1. amorphous gallium-zinc oxide (5:1 Ga:Zn), O atom (bonded to 3 Ga; 3.19 Å from the defect) at an O vacancy holding two H (charge 0; as two H on metals; the missing O was bonded to 3 Ga; nearest metals Ga at 1.7 Å, Ga at 1.9 Å, Ga at 2.1 Å, Zn at 2.9 Å and Ga at 3.0 Å): HSE06 on r2SCAN geometries (remark: such values missed their lab check; a learned potential made the glass) ¹⁷O NMR quadrupolar coupling parameter C_Q 6.12 MHz
2. β-Si3N4(0001) surface with 6.0 NH2/nm² and 6.0 NH/nm², reaction N-SiHCl2* + NH2 → N-SiHCl(NH2)* + Cl (ligand's substitution by a radical; following N-H* + SiHCl3 → N-SiHCl2* + HCl; the grafted Si is bonded to one NH of the surface), 1.50 nm² cell: rev-vdW-DF2//r2SCAN+rVV10 (remark: not checked against measurements; a barrierless path may exist; a higher saddle may lie on the way; a lower path may exist; an electron probably moves on adsorption; the surface has already gained unpaired spins) activation barrier relative to the adsorbed state 1.27 eV
3. m-HfO2, fluorine–lutetium complex (FO–LuHf), charge -1, spin 1/2, on the O site with 3 Hf at a mean 2.08 Å, about C1 symmetry, nucleus: Hf with 7 O at 2.04 to 2.26 Å, 5.65 Å from the atom with the most spin: DD-PBE0 on HSE06 geometries (remark: hardly checked against measurements for such a metal; the orbital term is left out, and may be large; the isotropic part lacks core polarization) ¹⁷⁷Hf isotropic hyperfine parameter a_iso 18.1 MHz, axial part (A∥ − A_iso)/2 of the ¹⁷⁷Hf hyperfine tensor -0.45 MHz
4. freestanding (111)-oriented cubic fluorite CeO2 (Fm-3m) film 6 cation layers thick, 1×2 cell, bare, doped with 2 Gd for Ce and 1 O vacancy per 102 Å² cell, dopants in the second cation layer: one-shot HSE06 on r2SCAN+rVV10 orbitals and geometries (remark: the same calculation in r2SCAN+rVV10 missed its lab check) energy change on dopant segregation from the film center (negative if energetically preferred) -0.236 eV per Gd
5. interstitial H near the a-Y2O3/a-SiO2 interface, 5.6 Å into the amorphous Y2O3 from interface 2, bonded to 1 O + 1 Y at charge +1, bonded to 4 Y at charge -2: HISS (remark: one site in one model; a metastable level in HSE06; the H stays a proton, with its electrons on the stack's own atoms; its depth differs with its charge; the same calculation in HSE06 missed its lab check) trap energy E_T − E_V for the 0/-1 transition, with respect to the a-Y2O3 valence band 2.27 eV
6. non-crystalline In–Ga–Zn oxide with [In]:[Ga]:[Zn] = 4:1:1, In atom (bonded to 5 O; to 6 O without the defect; 2.57 Å from the defect) at an O vacancy holding two H (charge +2; as one H on metal and a hydroxyl; the missing O was bonded to 4 In; nearest metals In at 2.1 Å, In at 2.3 Å, In at 2.5 Å, In at 2.6 Å and Ga at 3.3 Å): DFT-r2SCAN (remark: not checked against measurements; a learned potential made the glass; without the cell's charged background, about 0.2 eV higher per unit of positive charge; with the core hole its sign may differ) initial-state In 1s core-level shift (CLS) from the mean In binding energy in the defect-free film 0.29 eV, initial-state In 1s core-level binding energy shift relative to the same atom in the defect-free structure 0.52 eV
7. non-crystalline In–Ga–Zn oxide with [In]:[Ga]:[Zn] = 5:1:6, O atom (neighbours Ga at 1.87 Å (which has 4 O), In at 2.13 Å (6 O), In at 2.35 Å (6 O), In at 2.43 Å (5 O)), defect-free, quenched sample 7, 1 eV broadening, energy scale calibrated to ZnO's measured peak: r2SCAN with half a core hole (remark: not checked against measurements; a learned potential made the glass) maximum cross-section σ_max of the 1st of 4 O K-edge absorption peaks 0.95 Mb, oxygen K-edge photoabsorption cross section at peak 2 of 4 0.69 Mb, O K-edge absorption cross section at the 3rd of 4 peaks 1.03 Mb, cross section at the 4th of 4 maxima in the O K-edge XANES 1.05 Mb
8. Cp2MoH2(ads) → CpMoH2(ads) + Cp(ads) on Mo(110) with 11.4 O/nm² preadsorbed, 1.75 nm² cell: harmonic transition-state theory on RPBE//rev-vdW-DF2 (remark: an adsorbate's ring lies on the surface, and has nearly left its metal; the layer has a lower arrangement that the search missed; the barrier may be far too high, as the path may not begin at the reactant's lowest pose; the saddle has no imaginary mode on a rigid slab; the layer rearranges into a higher form than its reference, and a lower one may exist; may be too fast, as any rise to the separated fragments isn't counted; the reactant is unbound in this method, so this means little) base-10 logarithm of the forward reaction rate constant in s⁻¹ at 200 °C 3.3, base-10 logarithm of the forward reaction rate constant in s⁻¹ at 300 °C 4.9, base-10 logarithm of the forward reaction rate constant in s⁻¹ at 400 °C 6.0
9. AlN(10-10), with one OH on each top Al and one H on each top N, reaction O-H* + Si2Cl6 → O-Si(SiCl3)Cl2* + HCl (first ligand exchange; SiCl3 = trichlorosilyl), 0.93 nm² cell: r2SCAN+rVV10 Si-O bond length of the newly formed bond in the product 1.58 Å
10. 4H-SiC (P63mc), Cd on Si's site, 4H polytype, charge 0, spin 1, on the hexagonal site of Si, about Cs symmetry, nucleus: Si with 4 C at 1.84 to 1.89 Å, 1.84 Å from the atom with the most spin, mean of 2 alike: PBEsol on HSE06 geometries (remark: the isotropic part lacks core polarization) isotropic part of the ²⁹Si hyperfine tensor 5.46 MHz, anisotropic ²⁹Si hyperfine constant b (A∥ = a + 2b) -0.25 MHz
11. ordered Hf0.5Zr0.5O2 (Pc), substitutional tungsten on the hafnium site (WHf), polar orthorhombic phase, Hf and Zr in alternate (001) planes, charge +1, spin 1/2, about C1 symmetry, nucleus: Zr with 7 O at 2.03 to 2.28 Å, 3.49 Å from the atom with the most spin: PBEsol on HSE06 geometries (remark: hardly checked against measurements for such a metal; the isotropic part lacks core polarization) ⁹¹Zr anisotropic hyperfine coupling constant b (A∥ = a + 2b) -0.27 MHz
12. TiB2 (P6/mmm), substitutional platinum on the boron site (PtB): PBEsol on r2SCAN geometries (remark: not checked against measurements; may not be converged with the cell's size) Pt impurity formation energy, referenced to bulk Pt and bulk B 5.71 eV
13. monoclinic ZrO2 (P21/c), substitutional nitrogen on the oxygen site (NO), on the O site with 4 Zr neighbours at a mean 2.21 Å, net spin 1 μB at charge 0 and 0 μB at charge -1, in a metastable form at charge 0: HISS (remark: one charge is never the lowest (negative U); such values missed their lab check) E_rel (q = 0, from the q = -1 geometry) 1.24 eV, Huang–Rhys S of the final charge state 0 after a vertical transition at the geometry of charge state -1 31, ħΩ (charge 0, 0/-1 configuration coordinate) 35 meV, E_rel (q = -1, from the q = 0 geometry) 1.38 eV, Huang–Rhys S of the final charge state -1 after a vertical transition at the geometry of charge state 0 30, ħΩ (charge -1, 0/-1 configuration coordinate) 42 meV
14. zinc-blende GaAs (F-43m), Se on As's site next to interstitial H, charge +1, spin 1/2, about C3v symmetry, nucleus: Ga with 4 As at 2.44 to 2.45 Å, 5.86 Å from the atom with the most spin, mean of 3 alike: r2SCAN on HSE06 geometries (remark: this charge is never the stable one; the isotropic part lacks core polarization; in a test radical the isotropic part was over 25% off the all-electron value) Fermi contact term for ⁶⁹Ga 30.1 MHz, axial hyperfine coupling constant b of ⁶⁹Ga (with A∥ = a + 2b) 2.30 MHz
15. OH-terminated α-cristobalite SiO2(101) with 4.9 OH nm⁻² as single silanols, reaction La-O-H* + SiH(NMe2)3 → La-O-SiH(NMe2)2* + HNMe2 (next cycle's ligand exchange; following O-H* + LaCp3 → O-La(C5H5)2* + CpH and then O-La(C5H5)2* + H2O → O-La(C5H5)(OH)* + CpH and then O-La(C5H5)(OH)* + H2O → O-La(OH)2* + CpH; the grafted La is bonded to two O and two OH of the surface), 1.63 nm² cell: RPBE//r2SCAN+rVV10 (remark: not checked against measurements; the by-product is still bonded; the reference surface relaxed to a lower form; the starting fragment isn't quite the equation's) net energy change for adsorption plus surface reaction, starting from separated reactants and excluding product desorption -0.02 eV, energy change on desorption of the product molecule (adsorbed → gas) -0.59 eV
16. Ir(100) slab, initially bare, with Br surface coverage of 10.2 atoms per square nanometre, reaction Br(g) → Br(surface), 1.18 nm² cell: r2SCAN+rVV10 (remark: this method missed its lab check) ΔE_r averaged over coverage from 0 to this value -2.82 eV
17. O on C's site near the interface of nitrided SiO2 on the polar faces of 4H-SiC, 6.8 Å into the 4H-SiC from interface 1, the Si face, (0001), of 4H-SiC against nitrided SiO2: HISS (remark: one site in one model; shallow levels aren't counted) lowest-formation-energy charge state with the Fermi level at the valence band edge of 4H-SiC 2 e, defect charge state with the Fermi level at the conduction band edge of 4H-SiC 0.00 e
18. gaseous ZrMeF3, name: trifluoro(methyl)zirconium: binary-encounter-Bethe (BEB) theory on G0W0 levels//ωB97X-D3(BJ) (remark: not checked against measurements) k_ion (Maxwellian electrons, k_BT = 2 eV) 1e-16 m³/s, k_ion (Maxwellian electrons, k_BT = 3 eV) 1.1e-15 m³/s, k_ion (Maxwellian electrons, k_BT = 5 eV) 9e-15 m³/s, k_ion (Maxwellian electrons, k_BT = 10 eV) 5.7e-14 m³/s
19. Si, selenium–tellurium complex (SeSi–TeSi), in its lowest form at each charge: DD-r2SCAN relaxation volume for q = +1, E_F at the VBM 17.7 Å³, relaxation volume at charge +1, Fermi level at the bottom of the conduction band 14.9 Å³, rate of change of the formation energy with equibiaxial tensile strain in (001), charge +1, Fermi level at the top of the valence band -138 meV/%, dE_f/dε for uniaxial stress ∥ [110] (ε > 0 in tension, q = +1, E_F = E_VBM, min. over orientations) -91 meV/%, maximum strain derivative of the defect formation energy over orientations, uniaxial tension along [110], charge state +1, Fermi level at the VBM -38 meV/%
20. paraguanajuatite (Bi2Se3), substitutional oxygen on the selenium site (OSe), on the 6c site with 3 Bi neighbours at a mean 2.85 Å, in the growth that favours it most, with chemical potentials relative to the elements of -1.69 eV for O and 0 eV for Se: r2SCAN+rVV10 with HSE06 band edges (remark: not checked against measurements) energy of formation for net charge +4 with the electron chemical potential at the VBM 1.88 eV
21. amorphous indium-zinc oxide (2:1 In:Zn), 48 In atoms, defect-free, quenched sample 5: r2SCAN with semicore states (remark: such values missed their lab check, which had only other elements; a learned potential made the glass) mean absolute ¹¹⁵In quadrupolar coupling constant C_Q over all sites 203 MHz, average absolute nuclear quadrupole coupling constant (C_Q) of ¹¹⁵In for the 21 sites with 5-fold oxygen coordination 222 MHz, average absolute nuclear quadrupole coupling constant (C_Q) of ¹¹⁵In for the 26 sites with 6-fold oxygen coordination 179 MHz
22. Ru(0001), with a full layer of H in fcc hollows, Si atom (in a molecule with no bond to the surface; bonded to N and 3 C) of intact adsorbed trimethyl(pyrrolidino)silane, coverage 0.99 per nm²: r2SCAN ΔSCF on r2SCAN+rVV10 geometries (remark: not checked against measurements; the hole is probably overscreened in this small cell) core-level Si 2p3/2 binding-energy shift (relative to Si bonded to N and 3 C in gaseous SiMe3(NC4H8), after adding the adsorbate-free surface's work function) -0.59 eV, final-state (screening) part of the Si 2p3/2 shift (relative to Si bonded to N and 3 C in gaseous SiMe3(NC4H8), after adding the adsorbate-free surface's work function) -1.27 eV
23. BaF2 (Fm-3m), fluorite-type structure, in shear on (001) along [110], other stresses relaxed: DFT-r2SCAN deformation energy (1.4% strain in shear) 0.3 meV/atom, deformation energy (3.5% strain in shear) 2.0 meV/atom, deformation energy (7% strain in shear) 7.9 meV/atom, deformation energy (10.5% strain in shear) 17.5 meV/atom, deformation energy (14% strain in shear) 30.8 meV/atom, deformation energy (17.5% strain in shear) 47.4 meV/atom
24. amorphous gallium-zinc oxide (1:1 Ga:Zn), Ga atom (bonded to 4 O; 3.75 Å from the defect) at an O vacancy holding one H (charge -1; as H on metal; the missing O was bonded to 2 Ga and 1 Zn; nearest metals Zn at 1.7 Å, Ga at 1.7 Å, Ga at 2.1 Å, Zn at 3.4 Å and Ga at 3.5 Å): DFT-r2SCAN (remark: such values missed their lab check; a learned potential made the glass; metals trap two of the electrons; the sign means little, as η is near 1) ⁷¹Ga quadrupolar coupling constant C_Q 21.0 MHz, EFG asymmetry parameter η 0.91
25. In dangling bond (backed by two P and one O) with Ge in place of the In near the interface of Al2O3 on In-terminated InP(001), 0.4 Å into the InP from interface 1, the upper cation-terminated (001) face of InP against Al2O3: DFT-HSE06 (remark: one site in one model; includes a wider rearrangement of the stack; a hybrid's energy for a metal is a doubtful reference; not checked against measurements) passivation reaction energy (negative if exothermic) exchanging atoms with Ge and tetragonal In (Fermi level at mid-gap of InP) 0.79 eV
26. additional iridium atom in the amorphous GeSe2 matrix, charge 0, mean over cells' lowest sites: DD-PBE0 on r2SCAN geometries (remark: not checked against measurements; a learned potential made the glass; the guest binds to a flaw of the glass in some cells) dissolution energy with respect to a free Ir atom -7.30 eV
27. α-Al2O3(1-102) (initially bare) at a coverage of 8.2 HBr/nm², 1.22 nm² cell: r2SCAN+rVV10 (remark: a rebuilt layer, which a real surface needn't reach) pre-modification mean Bader charge, lifted surface O bonded to 1 added H -1.70 e, mean Bader charge on the modified surface, lifted O bonded to 1 added H -1.55 e, avg. O–Al backbond length, pre-modification (only bonds left intact, raised surface O with 1 added H attached) 1.800 Å, mean intact O–Al back-bond length after modification for a raised surface O atom bound to 1 added H 1.825 Å
28. MeC(NMe)NHMe on the Al/Ru-terminated RuAl(110) surface, HMe-amd: N,N'-dimethylacetamidine: rev-vdW-DF2 (remark: this method missed its lab check on binding energies) harmonic-oscillator adsorption free energy at 10 Pa, 200 °C -0.49 eV, harmonic-oscillator adsorption free energy at 10 Pa, 300 °C -0.17 eV, harmonic-oscillator adsorption free energy at 10 Pa, 400 °C 0.14 eV
29. boundary diffusion of the substitutional-Si/Al-site-vacancy pair along the Σ3 (111) symmetric tilt boundary with [1-10] tilt axis in CsCl-type RhAl: RPBE (remark: not checked against measurements) defect segregation energy with respect to bulk RhAl (negative = bound) -1.13 eV
30. amorphous In-Zn oxide (In:Zn = 1:3), O atom (bonded to 4 Zn; 3.97 Å from the defect) at interstitial H (charge -1; as a hydroxyl; nearest metals Zn at 2.4 Å, Zn at 2.7 Å, Zn at 2.7 Å, In at 2.8 Å and In at 2.9 Å): HSE06 on r2SCAN geometries (remark: such values missed their lab check; a learned potential made the glass; it may ionize in a larger cell; metals trap two of the electrons, and in HSE06 such forms are almost never as stable as charge +1; includes a lasting rearrangement of the glass) ¹⁷O NMR quadrupolar coupling parameter C_Q -1.56 MHz
31. Si substituting for the Ga of a Ga dangling bond with three N back-bonds near the interface of SiO2 on the polar faces of Al0.25Ga0.75N, 0.5 Å into the Al0.25Ga0.75N from interface 1, the metal face, (0001), of Al0.25Ga0.75N against SiO2: HISS (remark: one site in one model; a nearby site is lower; a lower state of another sort isn't counted; the same calculation in HSE06 missed its lab check) defect transition level (+2/+1) above E_V of Al0.25Ga0.75N 2.44 eV
32. ZnInGaO4 (R3m), substitutional tin on the indium site (SnIn), ordered model, charge +1, no free-carrier scattering, 1e20 defects/cm³: HSE06 (partly with r2SCAN force constants) + T-matrix and Boltzmann transport (remark: the same calculation in r2SCAN missed its lab check on dopants that give free carriers; the defect's scattering is probably a little low; the real, disordered material conducts heat much less well) mean phonon scattering rate at 0.5 THz due solely to defect-induced IFC changes 0.0030 ns⁻¹, mean phonon scattering rate at 1 THz due solely to defect-induced IFC changes 0.042 ns⁻¹, mean phonon scattering rate at 1.5 THz due solely to defect-induced IFC changes 0.18 ns⁻¹, mean phonon scattering rate at 2 THz due solely to defect-induced IFC changes 0.51 ns⁻¹